First-principles data

silicon (100) surface in the 2×1 reconstruction with one chlorine atom at each end of every dimer, etch step (*Si)2(*SiCl)SiCl + MeOH(g) → (*Si)2(*SiCl)Si(OCH3) + HCl(g) (MeOH replacing Cl), simulation box with 1.18 nm² in-plane area | HSE06-D3(BJ)//r²SCAN+rVV10 (remark: its k-points omit Γ, so the gap may be too wide) | lowest unoccupied level of the slab (after the step, with any gaseous product gone, relative to vacuum) -4.29 eV
β-Si₃N₄(0001) surface with 6.0 OH groups and 6.0 NH groups per nm², etch step (*N)2(*NH)Si(OH) + HCl(g) → (*N)2(*NH)SiCl + H2O(g) (HCl replacing OH), simulation box with 1.50 nm² in-plane area | r²SCAN+rVV10 (remark: one edge is a state of the slab's back; the surface is metastable, as it has a lower form) | lowest unoccupied level of the slab (after the step, with any gaseous product gone, relative to vacuum) -1.95 eV
α-cristobalite SiO2(101) with 4.9 Si-CH3 per nm², etch step (*O)3Si(CH3) + H2O(g) → (*O)3Si(OH) + CH4(g) (H2O replacing CH3), 1.63 nm² cell | HSE06-D3(BJ)//r²SCAN+rVV10 | lowest unoccupied level of the slab (after the step, with any gaseous product gone, relative to vacuum) -0.84 eV
germanium (100) surface in the 2×1 reconstruction with one hydrogen atom at each end of every dimer, etch step (*Ge)2(*GeH)GeF + HF(g) + H2O(g) → (*Ge)2GeF2 + *GeH2 + H2O(g) (HF breaking the Ge-Ge dimer bond, with H2O as the proton's relay), simulation box with 1.28 nm² in-plane area | HSE06-D3(BJ)//r²SCAN+rVV10 (remark: its k-points omit Γ, so the gap may be too wide) | lowest unoccupied level of the slab (after the step, with any gaseous product gone, relative to vacuum) -3.62 eV